First-principles data

| Crystal | Space group | Case | Functional | Remark | Result |
|---|---|---|---|---|---|
| Rb2Sc2F4Br3Cl | I4mm, no. 107 | -4.5% biaxial (001) strain at constant perpendicular cell length | GGA-PBEsol | without LO-TO splitting | highest zone-center phonon 708 cm-1 |
| RhAlCu6 | P4/mmm, no. 123 | - | GGA-PBEsol | - | resistivity at 300 K 6.5 μΩ cm |